Computed values

crystal  symmetry  system  theory  remark  result  measured
alpha-GeTe  -  neutral Vac_Ge, under -1.5% of biaxial strain in the (0001) plane, 32-atom cell, Ge-rich  GGA-PBE  doubtful: it includes the strain energy of another functional's geometry  formation energy E_f 0.2 eV  -
trigonal Cd₂HgS₂Se (112̄0) surface  P3m1  6.4 Å film  MS2  -  ionization energy 5.9 eV  -
Sn3Se2S4  P-1  -  PBEsol+D3  -  calculated minimum direct band gap 1.025 eV  -
cubic AlSb (110) surface  -  4.4 Å film  HSE06@PBE  -  ionization energy 5.5 eV  ionisation energy = 5.22 eV (single crystal, (110) face, 2e+17 carriers per cm³, 300 K, p-type, photoemission threshold)
rhombohedral GeSi₃ (112̄0) surface  R3m  3.9 Å film, hydrogen-capped  PW91  -  ionization energy 5.1 eV  -
α-SnSe  Pnma  sheet, 4 layers  rev-vdW-DF2  -  mean NN distance 2.764 Å; vertical distance between the top and bottom atoms 20.42 Å; average spacing between neighboring layers 5.828 Å  -
face-centered cubic Sn  -  -  r²SCAN  -  D(E) averaged from about 0.2 eV below to about 0.2 eV above EF 0.507 states/eV per atom; average band velocity magnitude at EF 15.74 10⁵ m/s  -
trigonal InGa₃TeSe₃  P3m1  neutral Te_Ga (site 2 of 3), under +2% of biaxial strain in the (0001) plane (on the ordered crystal's own axes), 32-atom cell  PBE+D3(BJ)  -  calculated gap between the highest occupied and lowest unoccupied levels 0.000 eV  -
L21 TiCo₂Sn  -  neutral Sn_Ti, 32-atom cell, from the pure elements  r2SCAN+rVV10  doubtful: it includes the strain energy of another functional's geometry  formation energy E_f 2.8 eV  -
orthorhombic Ni₂GeSi (110) surface  Pmm2  4.6 Å film  GGA-PBE  -  D(E) averaged from about 0.2 eV below to about 0.2 eV above EF 0.405 states/eV per atom  -
monoclinic InAl₅  C2/m  neutral Vac_In, 36-atom cell, In-rich  GGA-PBEsol  doubtful: it includes the strain energy of another functional's geometry  formation energy E_f 0.3 eV  -
trigonal HfMoCN (112̄0) surface  P3m1  7.4 Å film  SevenNet-l3i5 (machine-learned potential)  -  surface formation energy 2.1 J m⁻²  -
HfZrSeS₂O₃  -  atomically thin sheet  HSEsol  -  calculated energy gap 2.0 eV  -
orthorhombic MgAlB₄  Immm  neutral Vac_Al, 24-atom cell  DFT-LDA  -  D(E) averaged from about 0.4 eV below to about 0.4 eV above EF 0.214 states/eV per atom  -
rhombohedral CoSnO₃  R3c  -  GGA-PBE  not the ground state; doubtful: the average over energy may be far from the value at the Fermi level itself, and can even change the other way  D(E) averaged from about 0.4 eV below to about 0.4 eV above EF 0.338 states/eV per atom; spin polarization ratio near the Fermi energy -91.01 %  -
tetragonal RuFe₂Ni (110) surface  P4/mmm  8.4 Å film  GGA-PBEsol  doubtful: the cells may differ in a second way, such as a distortion that only some of them made, so their differences needn't come from the stated change  surface formation energy 2.3 J m⁻²  -